Calculated properties

clean Cu(111), reaction Hf(NMe2)4 → Hf(NMe2)3* + NMe2* (Hf(NMe2)4 = tetrakis(dimethylamido)hafnium) at a full inhibitor layer of trichloro(propyl)silane (bound by Si(nPr)Cl3 → SiC3H7Cl2* + Cl*; 2.0 per nm²), 1.48 nm² cell by r2SCAN+rVV10 (remark: the inhibitors move aside, over an unknown barrier) → QTAIM charge of the reacting Cu atom at the transition state 0.22 e, QTAIM charge of the reacting Hf atom at the transition state 2.38 e, QTAIM charge of the reacting N atom at the transition state -1.08 e